Task: estimate the r2SCAN+U result for CsCeTa<sub>2</sub>O<sub>7</sub> (P4/mmm).
Answer: nearest neighbours (Ta–O) 1.78 Å, nearest neighbours (Ce–O) 2.67 Å and nearest neighbours (Cs–O) 3.22 Å

Q: What does DFT-r2SCAN give for La<sub>3</sub>Ir<sub>2</sub>O (C2/c)?
A: The nearest neighbours (La–O) is 2.33 Å and the nearest neighbours (Ir–Ir) is 2.66 Å.

Q: What does DFT-r2SCAN give for Ta<sub>5</sub>MoMn<sub>4</sub> (P4/mmm)?
A: The nearest neighbours (Ta–Mn) is 2.65 Å and the nearest neighbours (Ta–Mo) is 2.74 Å.

Task: estimate the r2SCAN+rVV10 result for Sr<sub>2</sub>ZnSnSe<sub>5</sub> (Cmc2<sub>1</sub>).
Answer: nearest neighbours (Zn–Se) 2.36 Å, nearest neighbours (Sn–Se) 2.63 Å and nearest neighbours (Sr–Se) 3.04 Å

Task: estimate the DFT-r2SCAN result for Fe<sub>2</sub>MnSb (Fm-3m).
Answer: nearest neighbours (Fe–Mn) 2.63 Å and nearest neighbours (Fe–Sb) 2.63 Å

Task: estimate the DFT-r2SCAN result for CuAu<sub>8</sub>In<sub>2</sub> (Immm).
Answer: nearest neighbours (Cu–Au) 2.76 Å, nearest neighbours (Au–Au) 2.82 Å and nearest neighbours (Au–In) 2.83 Å

Q: What does r2SCAN+rVV10 give for Tl3BSe3 (P21/m)?
A: The nearest neighbours (B–Se) is 1.96 Å and the nearest neighbours (Tl–Se) is 3.10 Å.

Q: What does DFT-r2SCAN give for Ac(OH)<sub>2</sub>Cl (Pnma)?
A: The nearest neighbours (O–H) is 0.97 Å, the nearest neighbours (Ac–O) is 2.54 Å and the nearest neighbours (H–Cl) is 2.62 Å.

Task: estimate the r2SCAN+rVV10 result for Bi<sub>2</sub>Cu<sub>2</sub>InO<sub>4</sub>S<sub>2</sub> (I4/mmm).
Answer: nearest neighbours (Bi–O) 2.21 Å, nearest neighbours (In–O) 2.30 Å and nearest neighbours (Cu–S) 2.33 Å

Task: estimate the DFT-r2SCAN result for Rh2PtGa3 (P-3m1).
Answer: nearest neighbours (Rh–Ga) 2.57 Å and nearest neighbours (Pt–Ga) 2.63 Å

Task: estimate the DFT-r2SCAN result for LaScIn2 (Fm-3m).
Answer: nearest neighbours (La–In) 3.26 Å and nearest neighbours (Sc–In) 3.26 Å

Task: estimate the DFT-r2SCAN result for La<sub>9</sub>Mg<sub>3</sub>Co<sub>2</sub> (P-3m1).
Answer: nearest neighbours (La–Co) 2.66 Å and nearest neighbours (La–Mg) 3.72 Å

Task: estimate the DFT-r2SCAN result for LaYPdCu (Amm2).
Answer: nearest neighbours (Pd–Cu) 2.79 Å, nearest neighbours (Y–Pd) 2.96 Å and nearest neighbours (La–Cu) 3.01 Å

Task: estimate the r2SCAN+rVV10 result for Y2Te (Pnma).
Answer: nearest neighbours (Y–Te) 3.03 Å

Q: What does DFT-r2SCAN give for Sc<sub>4</sub>CuGa<sub>3</sub> (Pmm2)?
A: The nearest neighbours (Cu–Ga) is 2.57 Å, the nearest neighbours (Ga–Ga) is 2.61 Å, the nearest neighbours (Sc–Ga) is 2.81 Å and the nearest neighbours (Sc–Cu) is 2.82 Å.

Q: What does r2SCAN+U give for Na2Cu(SeO4)2 (P-1)?
A: The nearest neighbours (Se–O) is 1.63 Å, the nearest neighbours (Cu–O) is 1.94 Å and the nearest neighbours (Na–O) is 2.34 Å.